Computed values

With PET-OMat-S (machine-learned potential), we obtain for RuCo5Cu2 (space group P-6m2) a formation energy of 0.13 eV per atom. With DFT-r2SCAN, we obtain for Ba2Sr2Sb2O (space group I4/mmm) a formation energy of -1.87 eV per atom. Calculations on Sc2AuIn (space group P4/mmm) with DFT-HSE06 yield a formation energy of -0.68 eV per atom. Calculations on TaHf2Cr4Mo (space group Pmmm) with DFT-HSE06 yield a formation energy of 0.92 eV per atom. With optB88-vdW, we obtain for GeSb2Te4 (space group I-4m2) a formation energy of 0.01 eV per atom. In the lab, GeSb2Te4 (phase not stated) shows a formation enthalpy of -92 kJ/mol, or -0.136 eV/atom. Calculations on C18H12CuS12 (space group P-1) with SOGGA (remark: doubtful: it includes the strain energy of another functional's geometry) yield a formation energy of 0.09 eV per atom. With PET-OMat-S (machine-learned potential), we obtain for Zr5Al2Si3 (space group R-3m) a formation energy of -0.43 eV per atom. With DFT-PBEsol, we obtain for Pd4InSn2Sb (space group I4/mmm) a formation energy of -0.25 eV per atom. Calculations on Li2GeTe3 (space group Cm) (Cm order) with DFT-HSE06 (remark: doubtful: it includes the strain energy of another functional's geometry) yield a formation energy of -0.49 eV per atom. Calculations on RbCu4Bi3 (space group P4/mmm) with SevenNet-l3i5 (machine-learned potential) yield a formation energy of 0.06 eV per atom. With DFT-PBEsol, we obtain for TaIrCu4 (space group F-43m) a formation energy of -0.15 eV per atom. Calculations on Sc4AgGa2In (space group R-3m) with DFT-r2SCAN yield a formation energy of -0.53 eV per atom. Calculations on CaAlBr6 (space group Fm-3m) with r2SCAN-L yield a formation energy of -1.33 eV per atom. With DFT-r2SCAN, we obtain for In4SnSb2Se (space group I-42m) a formation energy of -0.27 eV per atom. Calculations on Fe3Co3Ni (space group I4mm) with DFT-r2SCAN yield a formation energy of -0.03 eV per atom. Calculations on MgIrNiGa (space group F-43m) with DFT (LDA) yield a formation energy of -0.42 eV per atom. Calculations on In2Ga2P3As (space group Pm) with PET-MAD-S 1.6 (machine-learned potential) yield a formation energy of -0.38 eV per atom. Calculations on CrAlF6 (space group Fm-3m) with DFT-PBEsol yield a formation energy of -3.07 eV per atom. With r2SCAN+D3(BJ), we obtain for PdAgBr6 (space group C2/m) a formation energy of -0.46 eV per atom. Calculations on Ti2ZrS2Se4 (space group P3m1) with HSE06+D3(BJ) (remark: doubtful: it includes the strain energy of another functional's geometry) yield a formation energy of -1.28 eV per atom. With PET-OMAD-S (machine-learned potential), we obtain for Mg6S5Se (space group R3m) a formation energy of -1.38 eV per atom. With DFT-r2SCAN, we obtain for ScLuAl2O6 (space group P-3m1) a formation energy of -3.58 eV per atom. With r2SCAN+D3(BJ)-ATM, we obtain for Hf2V3Rh (space group R-3m) a formation energy of -0.37 eV per atom. Calculations on Ba2Pd2SeS3 (space group P-1) with DFT-PBEsol yield a formation energy of -1.26 eV per atom. Calculations on Ag3CuIn2 (space group Amm2) with OFR2 (remark: doubtful: it includes the strain energy of another functional's geometry) yield a formation energy of -0.01 eV per atom. With r2SCAN+SOC, we obtain for TaMo3 (space group Immm) (remark: doubtful: it includes the strain energy of another functional's geometry) a formation energy of -0.13 eV per atom. Calculations on Be3ZnS3Te (space group Pm) with DFT-PBEsol yield a formation energy of -0.74 eV per atom. With PET-MAD-S 1.6 (machine-learned potential), we obtain for Al7N5P2 (space group I-4m2) a formation energy of -1.16 eV per atom. With DFT-r2SCAN, we obtain for NbP (space group Pnma) a formation energy of -0.78 eV per atom. With DFT-r2SCAN, we obtain for BaLi2Si (space group P6_3/mmc) a formation energy of -0.31 eV per atom. Calculations on CoPt4Zn (space group P4/mmm) with DFT-PBEsol yield a formation energy of -0.23 eV per atom. Calculations on Ta3Al4 (space group Immm) with PET-OMat-S (machine-learned potential) yield a formation energy of -0.18 eV per atom.